DFT results

Q: What does rev-vdW-DF2 on r2SCAN+rVV10 geometries give for the reaction Zr-O + H2 → Zr-H + H-O of one molecule with one Zr-O bond in vitreous ZrO2 (at one 2.16 Å bond picked for a low product, with the attacked Zr bonded to 6 O, and the leaving O to 3 Zr at angles of 101° and 102° to the bond) (remark: barely checked against measurements; a learned potential made the glass; other bonds change too; probably about 0.2 eV too low, to judge by coupled cluster on molecules; the search is unsure in glasses with a metal; the attacked bond doesn't fully break; includes a lasting rearrangement of the glass)?
A: The transition-state energy relative to the gas-phase molecule and pristine glass is 1.27 eV.

Q: What does ωB97M-V//r2SCAN+rVV10 give for the reaction NH2* + butanal → N=C4H8* + H2O on AlN(0001) surface terminated by NH2 on three quarters of the top Al and by NH3 on the remaining quarter (1.00 nm² cell) (remark: r2SCAN+rVV10 missed its lab check on barriers; a higher saddle may lie on the way; a lower path may exist; other bonds change too; the polar slab has an unscreened field)?
A: The apparent barrier (transition state vs. separated reactants) is 1.70 eV.

Task: estimate the rev-vdW-DF2 on r2SCAN+rVV10 geometries result for the reaction Si-N + H2O → Si-OH + H-N of one molecule with one Si-N bond in vitreous Hf2Si2O5N2 (at one 1.69 Å bond picked for a low transition state, with the attacked Si bonded to 3 O and 1 N, and the leaving N to 1 Si and 3 Hf at angles of 95°, 97° and 138° to the bond) (remark: barely checked against measurements; a learned potential made the glass; other bonds change too; probably about 0.2 eV too low, to judge by coupled cluster on molecules; the search is unsure in glasses with a metal; the attacked bond doesn't fully break).
Answer: transition-state energy relative to the gas-phase molecule and pristine glass 0.24 eV

Task: estimate the rev-vdW-DF2//r2SCAN+rVV10 result for the reaction Ru(EtCp)(NC4H4) → Ru(EtCp)* + NC4H4* (Ru(EtCp)(NC4H4) = (ethylcyclopentadienyl)(pyrrolyl)ruthenium) on clean W(110) (1.13 nm² cell) (remark: r2SCAN+rVV10 missed its lab check on barriers; a higher saddle may lie on the way).
Answer: apparent barrier (transition state vs. separated reactants) -3.77 eV

Task: estimate the HSE06-D3(BJ)//r2SCAN+rVV10 result for the reaction [C2H3O2]* + Hf(MeCp)2Me2 → Me* + [C2H3O2]Hf(MeCp)2Me* (Hf(MeCp)2Me2 = dimethylbis(methylcyclopentadienyl)hafnium) at a full inhibitor layer of acetic acid (bound by AcOH + OH* → C2H3O2* + H2O; 6.7 per nm²) on OH-terminated amorphous HfO2 (6.7 OH nm⁻²) (1.19 nm² cell) (remark: not checked against measurements; from a constrained structure, not a true saddle; one patch of a glass that a learned potential made).
Answer: apparent barrier (transition state vs. separated reactants) 1.26 eV and barrier height measured from the adsorbed state 2.13 eV

Q: What does r2SCAN+rVV10 give for the reaction Ru(tmm)(CO)3 → Ru(tmm)(CO)2* + CO (Ru(tmm)(CO)3 = tricarbonyl(trimethylenemethane)ruthenium) at a full inhibitor layer of (dimethylamino)trimethylsilane (bound by SiMe3(NMe2) + H* → SiC3H9* + C2H7N; 3.9 per nm²), less one molecule per cell, on OH-terminated amorphous Ta2O5 (4.7 OH nm⁻²) (1.27 nm² cell) (remark: not checked against measurements; one patch of a glass that a learned potential made; the slab has a lower form)?
A: The apparent barrier (transition state vs. separated reactants) is 1.61 eV, the barrier height measured from the adsorbed state is 2.09 eV, the inhibitor-induced shift in transition-state energy (inhibited minus uninhibited surface, each at its best site) is 0.92 eV, the reaction energy with the products still adsorbed, referenced to the separated reactants is 1.38 eV and the overall energy change of reaction from isolated reactants to isolated products is 1.39 eV.

Task: estimate the r2SCAN+rVV10 result for the reaction O-H* + MoO2Cl2 → O-MoO2Cl* + HCl at a full inhibitor layer of 3-hexyne (bound by hexyne + H* → C6H11*; 2.7 per nm²) on amorphous MoO3 with 4.1 OH/nm² (model of the native oxide on Mo) (1.46 nm² cell) (remark: not checked against measurements; from a constrained structure, not a true saddle; one patch of a glass that a learned potential made; the products lie above the transition state).
Answer: apparent barrier (transition state vs. separated reactants) 0.13 eV and inhibitor-induced shift in transition-state energy (inhibited minus uninhibited surface, each at its best site) 0.10 eV

Task: estimate the rev-vdW-DF2//r2SCAN+rVV10 result for the reaction Ru(chd)(CO)3 → Ru(chd)(CO)3* (between the inhibitors; Ru(chd)(CO)3 = tricarbonyl(1,3-cyclohexadiene)ruthenium) at a full inhibitor layer of pyridine (bound by pyridine → pyridine*; 2.5 per nm²) on bare Ru(0001) (1.57 nm² cell) (remark: not checked against measurements; the inhibitors move aside, over an unknown barrier; the top may be a constrained point on the way into the layer).
Answer: apparent barrier (transition state vs. separated reactants) 0.81 eV and barrier height measured from the adsorbed state 1.38 eV

Q: What does rev-vdW-DF2//r2SCAN+rVV10 give for the reaction O-H* + Ru(tmm)(CO)3 → O-Ru(CO)3(tmm·H)* (Ru(tmm)(CO)3 = tricarbonyl(trimethylenemethane)ruthenium) at a full inhibitor layer of pyridine (bound by pyridine + H* → C5H6N*; 1.4 per nm²), less one molecule per cell, on OH-terminated amorphous TiO2 (4.1 OH nm⁻²) (1.46 nm² cell) (remark: not checked against measurements; one patch of a glass that a learned potential made)?
A: The apparent barrier (transition state vs. separated reactants) is 0.33 eV, the barrier height measured from the adsorbed state is 0.89 eV, the inhibitor-induced shift in transition-state energy (inhibited minus uninhibited surface, each at its best site) is -0.02 eV and the reaction energy with the products still adsorbed, referenced to the separated reactants is -0.78 eV.

Q: What does r2SCAN+rVV10 give for the reaction O-[C4H12NSi]* + HfCpCl3 → O-Hf(C5H5)Cl2* + [C4H12NSi]Cl (HfCpCl3 = trichloro(cyclopentadienyl)hafnium) at a full inhibitor layer of bis(dimethylamino)dimethylsilane (bound by SiMe2(NMe2)2 + H* → SiC4H12N* + C2H7N; 2.1 per nm²), less one molecule per cell, on OH-terminated amorphous SiO2 (4.1 OH nm⁻²) (1.45 nm² cell) (remark: not checked against measurements; one patch of a glass that a learned potential made; the reference layer relaxed to a lower form; the slab has a lower form)?
A: The apparent barrier (transition state vs. separated reactants) is 1.06 eV, the barrier height measured from the adsorbed state is 1.78 eV, the reaction energy with the products still adsorbed, referenced to the separated reactants is 0.08 eV and the overall energy change of reaction from isolated reactants to isolated products is 0.33 eV.

Q: What does r2SCAN+rVV10 give for the reaction N-H* + Ru(tmm)(CO)3 → N-Ru(CO)3(tmm·H)* (Ru(tmm)(CO)3 = tricarbonyl(trimethylenemethane)ruthenium) at a full inhibitor layer of 2,2,6,6-tetramethyl-3,5-heptanedione (enol) (bound by Hthd + NH2* → C11H19O2* + NH3; 1.7 per nm²) on amorphous Si3N4 with 4.3×10¹⁴ cm⁻² NH2 and 4.3×10¹⁴ cm⁻² NH (1.16 nm² cell) (remark: not checked against measurements; from a constrained structure, not a true saddle; its edge-sharing tetrahedra may be unusually reactive; one patch of a glass that a learned potential made; the slab has a lower form)?
A: The apparent barrier (transition state vs. separated reactants) is 3.82 eV, the barrier height measured from the adsorbed state is 4.35 eV and the inhibitor-induced shift in transition-state energy (inhibited minus uninhibited surface, each at its best site) is 3.45 eV.

Task: estimate the r2SCAN+rVV10 result for the reaction [C2H2N3]* + MoO2Cl2 → Cl* + [C2H2N3]MoO2Cl* at a full inhibitor layer of 1,2,4-triazole (bound by triazole → C2H2N3* + ½ H2; 5.6 per nm²) on pristine (100) surface of TiN (1.78 nm² cell) (remark: not checked against measurements; from a constrained structure, not a true saddle).
Answer: apparent barrier (transition state vs. separated reactants) 3.49 eV and barrier height measured from the adsorbed state 4.48 eV